formula & symmetry & method & result \\
\hline
SrP$_{3}$ & C2/m, monoclinic & DFT (r2SCAN) & average distance from P to its 2 nearest neighbors 2.200 Å \\
Cu$_{2}$Sn$_{2}$AsP$_{2}$Sb & C2, monoclinic & DFT (r2SCAN) & average distance from P to its 2 nearest neighbors 2.256 Å; average distance from As to its 2 nearest neighbors 2.379 Å \\
Al$_{2}$B$_{4}$SbPAs$_{4}$ & Cm, monoclinic & DFT-PBEsol & average distance from P to its 2 nearest neighbors 2.000 Å; average distance from Sb to its 2 nearest neighbors 2.248 Å \\
Ga$_{4}$B$_{2}$N$_{4}$AsP & Cm, monoclinic & hybrid DFT (HSE06) & average distance from P to its 2 nearest neighbors 1.985 Å; average distance from As to its 2 nearest neighbors 2.062 Å \\
Ba4In4AsP3 & Pm & DFT (r2SCAN) & average distance from P to its 2 nearest neighbors 2.672 Å; average distance from As to its 2 nearest neighbors 2.749 Å \\
Hf$_{8}$Ni$_{4}$As$_{3}$P & Cm, monoclinic & DFT (r2SCAN) & average distance from P to its 2 nearest neighbors 2.309 Å; average distance from As to its 2 nearest neighbors 2.387 Å \\
BaP$_{3}$ & C2/m, monoclinic & hybrid DFT (HSE06) & average distance from P to its 2 nearest neighbors 2.178 Å \\